First-principles data

bond scission of adsorbed Ni(CH2CHCH2)2 that gives Ni(CH2CHCH2)(CH2CHCH)* and H* on nickel (111); harmonic transition-state theory on r²SCAN+rVV10//rev-vdW-DF2 (remark: the same calculation in rev-vdW-DF2 missed its lab check on barriers; it probably has a faster way to split); base-10 logarithm of the forward reaction rate constant in s⁻¹ at 200 °C 8.9; base-10 logarithm of the forward reaction rate constant in s⁻¹ at 300 °C 9.7; base-10 logarithm of the forward reaction rate constant in s⁻¹ at 400 °C 10.3; common logarithm of the rate constant of the back reaction in s⁻¹ per site, at 300 °C and unit coverages 4.0; log10 of the reactive sticking coefficient at 300 °C 0.0